First-principles data

AM05 run on ordered PuAs0.75P0.25 [Pm-3m, no. 221], +1.5% biaxial strain in the (001) plane finished: net magnetization = 2.49 Bohr magnetons per atom
r²SCAN run on Ca2RuIrO6 [C2/m, no. 12] (remark: doubtful: the run may have ended in a false, metastable or unconverged electronic or spin state) finished: net magnetization = 0.19 Bohr magnetons per atom
r²SCAN run on Rb3MnO4 [I-42m, no. 121], at 0.5 GPa finished: net magnetization = 0.25 Bohr magnetons per atom
r²SCAN run on NbMn3Ga2C2 [P3m1, no. 156], spins ferromagnetic finished: net magnetization = 0.81 Bohr magnetons per atom
PBEsol run on Mg2Fe3In [R-3m, no. 166] finished: net magnetization = 1.10 Bohr magnetons per atom
SCAN+rVV10 run on HfFeCo4 [F-43m, no. 216] finished: net magnetization = 1.42 Bohr magnetons per atom
LDA run on CrPt2Cu [P4/mmm] finished: net magnetization = 0.00 Bohr magnetons per atom
PBEsol run on TiCrNb2C4 [C2/m, no. 12] finished: net magnetization = 0.19 Bohr magnetons per atom